Task: estimate the r²SCAN result for Ba on Hf's site next to interstitial H in monoclinic HfO2 (P21/c) (remark: the host may rearrange around Ba_Hf–H_i(+1)).
Answer: metastable (+/0) defect level above the top of the valence band 0.55 eV